LiSn (Pmma) was studied in r2SCAN+rVV10, where its formation energy from the elements equals -0.33 eV atom⁻¹. In experiments on LiSn (ζ), the formation enthalpy is -70.2 kJ/mol.
Within r2SCAN meta-GGA, Ga2CuMg (#63) is found to have a formation energy from the elements of -0.19 eV atom⁻¹.
NaRbP2O6 (#1) was studied in r2SCAN+rVV10, where its formation energy from the elements equals -2.43 eV atom⁻¹.
Within r2SCAN meta-GGA, BeIrCoTi (#216) is found to have a formation energy from the elements of -0.62 eV atom⁻¹.
CsTl7Te4O12 (#1) was studied in r2SCAN+rVV10, where its formation energy from the elements equals -1.09 eV atom⁻¹.
Within PBE+D3, NaBiBr2F2 (Pmma) is found to have a formation energy from the elements of -1.81 eV atom⁻¹.
HfGeTe2Se (P21/m) was studied in r2SCAN+rVV10, where its formation energy from the elements equals -0.75 eV atom⁻¹.
WO2Cl2 (Cc) was studied in HSE06+D3, where its formation energy from the elements equals -1.60 eV atom⁻¹. When WO2Cl2 (phase not stated) is measured, the formation enthalpy is -791 kJ/mol (single crystal).
RbLiO (Cmce) was studied in r2SCAN+U, where its formation energy from the elements equals -1.57 eV atom⁻¹.
Pt2Li3Sb2 (#166) (spin-unpolarized) was studied in r2SCAN meta-GGA, where its formation energy from the elements equals -0.63 eV atom⁻¹.
HoCa2SbO6 (#7) was studied in r2SCAN meta-GGA, where its formation energy from the elements equals -2.95 eV atom⁻¹.
Within r2SCAN meta-GGA, Cd2SrRb2O4 (#12) is found to have a formation energy from the elements of -1.64 eV atom⁻¹.
Al6Re (#63) was studied in DFT (PBE), where its formation energy from the elements equals -0.19 eV atom⁻¹.
Within r2SCAN meta-GGA, Rh2SrLi6 (#191) is found to have a formation energy from the elements of -0.04 eV atom⁻¹.
β-PbO2 (#136) was studied in rev-vdW-DF2, where its formation energy from the elements equals -0.91 eV atom⁻¹. Experimentally, it has a formation enthalpy of -0.957 eV/atom (rutile, 298 K).
OsHf3Sc3Sb2 (#189) was studied in r2SCAN meta-GGA, where its formation energy from the elements equals -0.65 eV atom⁻¹.
TlRh2Sc (#225) was studied in r2SCAN meta-GGA, where its formation energy from the elements equals -0.65 eV atom⁻¹.
NaBrF4 (#140) was studied in r2SCAN meta-GGA, where its formation energy from the elements equals -1.68 eV atom⁻¹.
Within r2SCAN meta-GGA, GaZnLi (#63) is found to have a formation energy from the elements of -0.21 eV atom⁻¹.
Within r2SCAN meta-GGA, Rh2GaAl (P4/mmm) is found to have a formation energy from the elements of -0.95 eV atom⁻¹.
YBi2O3Cl3 (Pmmn) was studied in r2SCAN+D4, where its formation energy from the elements equals -2.16 eV atom⁻¹.
Within r2SCAN+rVV10, InTlSiSe4 (#82) is found to have a formation energy from the elements of -0.58 eV atom⁻¹.
La3PbO (Pm-3m) was studied in DFT (PBEsol), where its formation energy from the elements equals -1.52 eV atom⁻¹.
KLaS2 (R-3m) was studied in r2SCAN meta-GGA, where its formation energy from the elements equals -2.20 eV atom⁻¹.